Within DFT-r2SCAN, TaMgLaCaO6 (Pc, monoclinic) is found to have an electron DOS mass m_de of 2.5 m0, a N_c at room temperature of 9.7e+19 cm^-3, an energy offset of the second conduction band from the first of 0.14 eV, a hole eff. mass of 7.4 m0, a hole DOS effective mass of 13 m0 and an effective density of states for holes at room temperature of 1.1e+21 cm^-3.
Within DFT-r2SCAN, BaSnF4 (R-3m) is found to have an electron DOS mass m_de of 0.64 m0, a N_c at room temperature of 1.3e+19 cm^-3, an energy offset of the second conduction band from the first of 1.82 eV, a hole eff. mass of 3.7 m0, a hole DOS effective mass of 11 m0 and an effective density of states for holes at room temperature of 9e+20 cm^-3.
Within r2SCAN+U+rVV10, MnC5O5I (Cmcm, orthorhombic) is found to have an electron DOS mass m_de of 2.4 m0, a N_c at room temperature of 9.3e+19 cm^-3, an energy offset of the second conduction band from the first of 0.11 eV, a hole eff. mass of 10 m0, a hole DOS effective mass of 9.5 m0 and an effective density of states for holes at room temperature of 7.4e+20 cm^-3.
Within r2SCAN+rVV10, SnFeAg2Se4 (Pmn2_1, orthorhombic) is found to have an electron DOS mass m_de of 0.22 m0, a N_c at room temperature of 2.6e+18 cm^-3, an energy of the next same-spin conduction band above the lowest conduction band of 0.38 eV, a hole eff. mass of 1.9 m0, a hole DOS effective mass of 3.6 m0 and an effective density of states for holes at room temperature of 1.7e+20 cm^-3.
La2TeS2 (Immm, orthorhombic) was studied in r2SCAN+rVV10, where its electron DOS mass m_de equals 0.89 m0, its N_c at room temperature equals 2.1e+19 cm^-3, its energy offset of the second conduction band from the first equals 0.43 eV, its hole eff. mass equals 3.2 m0, its hole DOS effective mass equals 5.0 m0 and its effective density of states for holes at room temperature equals 2.8e+20 cm^-3.
Within DFT-r2SCAN, LiNbP2O8 (C2/m, monoclinic) is found to have an electron DOS mass m_de of 3.0 m0, a N_c at room temperature of 1.3e+20 cm^-3, an energy offset of the second conduction band from the first of 0.12 eV, a hole eff. mass of 4.2 m0, a hole DOS effective mass of 5.8 m0 and an effective density of states for holes at room temperature of 3.5e+20 cm^-3.
UPb3Li2Se6 (C2/m, monoclinic) was studied in r2SCAN+rVV10, where its electron DOS mass m_de equals 10 m0, its N_c at room temperature equals 8.4e+20 cm^-3, its energy of the next same-spin conduction band above the lowest conduction band equals 0.00 eV, its hole eff. mass equals 0.69 m0, its hole DOS effective mass equals 0.61 m0 and its effective density of states for holes at room temperature equals 1.2e+19 cm^-3.
Within DFT-r2SCAN, V5S8 (C2/m, monoclinic) is found to have an electron DOS mass m_de of 7.2 m0, a N_c at room temperature of 4.9e+20 cm^-3, an energy of the next same-spin conduction band above the lowest conduction band of 0.00 eV, a hole eff. mass of 1.2 m0, a hole DOS effective mass of 1.8 m0 and an effective density of states for holes at room temperature of 6.1e+19 cm^-3.